{"compound": "B20 cobalt monosilicide(001)", "space_group": "P213, #198", "system": "8.8 Å slab", "method": "GGA-PBEsol", "work function [eV]": 4.60, "lab value": "CoSi (P213): work function = 4.87 eV (polycrystal)"}
{"compound": "BiSb (bismuth antimonide)", "space_group": "R3m, #160", "system": "(11-20) surface plane, 4.5 Å slab", "method": "HSE06@PBE", "remark": "doubtful: the step to a band edge, which was taken from another method's bands, may not hold here", "calculated energy band gap [eV]": 0.23}